Calculated properties

## rutile-type ruthenium dioxide
GGA-PBE results
density of electronic states g(E) within roughly 0.4 eV on either side of the Fermi level: 0.675 states/eV per atom

## diindium pentatelluride (100) surface [I4/m, tetragonal], film thickness 8.0 Å
SevenNet-l3i5 (machine-learned potential) results
surface energy per unit area: 0.1 J/m²

## AgAl5 [C2/m], (100) surface, 21.0 Å film
WC results
work function: 3.9 eV

## W2MoSi6 [C2/m]
r²SCAN results
density of electronic states g(E) within roughly 0.4 eV on either side of the Fermi level: 0.099 states/eV per atom

## HfO2 [Pca21], (010) surface, 10.1 Å film
HSE06@PBE results
ionization potential (IP): 8.2 eV

## K2MgZnF6 [I4/mmm], Cs substituting for K, 1 in 6
MACE-MPA-0 (machine-learned potential) results
ΔE_sub: 0.6 eV

## ordered Na0.5Li0.5Cl (11-20) surface [R-3m, rhombohedral], film thickness 7.5 Å
GGA-PBEsol results
average nearest-neighbour interatomic distance: 2.442 Å
film thickness (nucleus to nucleus): 5.824 Å
shortest interatomic contact: 2.334 Å

## Al7Ga2P3As6 [Cm, monoclinic]
PET-MAD-S 1.6 (machine-learned potential) results
atomic volume: 22 Å³/atom